compound & symmetry & system & functional & remark & energy of another magnetic state above this one (with antiparallel moments) [eV] \\
\hline
Cu (copper) & Fm-3m, #225 & Co-Mn pair (Co on Cu's site and Mn on Cu's site), supercell of 108 sites, pair 4.38 Å apart on sites 4.37 Å apart with 2 host neighbours in common, moments aligned parallel & r²SCAN & not checked against measurements; a lower filling of the d orbitals may be missing & 0.020 \\